DFT results

When Sc$_3$O$_4$Br in P2$_1$/m, no. 11 is calculated with r2SCAN, the mass density is 3.87 g/cm^3 and the crystal binding energy relative to isolated atoms is 6.45 eV per atom.
We ran r2SCAN on LaMg$_3$N$_3$ in Pnma, no. 62 and found that its mass density is 4.36 g/cm^3, its decomposition energy ΔE$_d$ (compound minus competing phases) is 125 meV per atom and its crystal binding energy relative to isolated atoms is 4.32 eV per atom.